Computed values

double perovskite LiLa2RuO6, neutral La on the Ru site, 40-atom supercell; r2SCAN meta-GGA (remark: not the ground state); avg. 1NN radial relaxation around the defect (+ outward, − inward): 0.308 Å; largest host-atom relaxation distance: 0.390 Å
GaI2 (C2/m), neutral Ga on the I site (2-fold site), 24-atom supercell; rVV10; avg. 1NN radial relaxation around the defect (+ outward, − inward): -0.309 Å; largest host-atom relaxation distance: 0.996 Å